DFT results

Compound & Symmetry & Case & Method & Remark & Result \\
\hline
gas-phase ion-pair formation e⁻ + Cu(allyl) → Cu⁻ + allyl⁺ + e⁻ & - & - & CCSD(T)//ωB97X-D3(BJ) & not checked against measurements & thermochemical threshold energy at 0 K 8.80 eV \\
c-BN & - & ruthenium-on-boron substitution, defects of charge +1 at 1 × 10²⁰ cm⁻³, no scattering by free electrons or holes & PBEsol (partly with r2SCAN force constants) + T-matrix and Boltzmann transport & the same calculation in r2SCAN missed its lab check on dopants that give free carriers; the defect's scattering is probably a little low; from a small supercell, whose images affect the defect strongly & mean phonon-defect scattering rate (3 THz) 3.9 ns⁻¹; mean phonon-defect scattering rate (4 THz) 58 ns⁻¹; mean phonon-defect scattering rate (6 THz) 120 ns⁻¹; mean phonon-defect scattering rate (8 THz) 45 ns⁻¹; mean phonon-defect scattering rate (12 THz) 54 ns⁻¹; mean phonon-defect scattering rate (16 THz) 97 ns⁻¹ \\
amorphous Al$_2$O$_3$ surface bearing 7.2 OH groups per nm² & - & reaction MoOF4 → MoOF3* + F* at a full inhibitor layer of (dimethylamino)trimethylsilane (bound by SiMe3(NMe2) + H* → SiC3H9* + C2H7N; 2.7 per nm²), A = 1.11 nm², P = 10 Pa & transition-state theory on optB88-vdW//r2SCAN+rVV10 & not checked against measurements; from a constrained structure, not a true saddle; one patch of a glass that a learned potential made; the product can fall back, so it assumes a further step that takes 1 s; the slab has a lower form; with estimated vibrations & log10 of the net rate per site in s⁻¹, ignoring competing reactions (250 °C) -12.3; log10 of the net rate per site in s⁻¹, ignoring competing reactions (400 °C) -12.7; log10 of the net rate per site in s⁻¹, ignoring competing reactions (550 °C) -12.9 \\
perovskite SrHfO$_3$:Y,Ta (1 Y_Hf + 1 Ta_Hf per 8 f.u.) & - & most stable configuration found, fully relaxed, P-1 symmetry, pseudocubic a ≤ b ≤ c & DFT-PBEsol & not checked against measurements & lattice constant a 4.075 Å; lattice constant b 4.082 Å; lattice constant c 4.088 Å; volume per formula unit 68.00 Å³; mean bond angle at the anions that join octahedra 155.6 degrees; largest deviation of a cell angle from 90° 0.5 degrees \\
subsurface F_i in Cu(111) & - & weakest-bound F at 9.9 atoms/nm² (5/cell), most stable site at 2.15–4.3 Å depth, others still adsorbed & rev-vdW-DF2 & a host atom moved far off its site; metastable, as a structure with a displaced host atom lies lower & largest displacement of a host atom (in the cell, from all its F atoms together) 1.30 Å; strain energy of the host lattice (in the cell, from all its F atoms together) 2.24 eV \\
β-Si3N4 & P63/m & interstitial C, net spin 1 μB at charge -1 and 0 μB at charge -2, in a metastable form at charge -1 & DFT-r2SCAN & such barriers missed their lab check, and real ones can be far lower & Marcus capture barrier (hole capture at charge -2) 0.24 eV \\
gaseous ZnEt(NH2) & - & name: amido(ethyl)zinc & ωB97X-D3(BJ) & - & Zn-C distance (center to ligand) 1.938 Å; Zn-N distance 1.820 Å; C-Zn-N angle 177 degrees \\
gaseous TiCl2(NH3)⁻ & - & doublet, anion of: amminedichlorotitanium & r2SCAN-D4//ωB97X-D3(BJ) & a ground state's spin is unsure & electronic energy of the quartet relative to the doublet 0.06 eV \\